crystal  system  functional  remark  reaction energy of ligand uptake [eV]
α-AlF3(01-12), five-coordinated site  reaction Al(CF3COO)2* + F* + CF3COOH(g) → Al(CF3COO)3* + HF(g) at a top Al atom (originally bonded to 5 F), A = 1.92 nm² per surface cell  r2SCAN+rVV10  not checked against measurements; a state may be metastable  0.94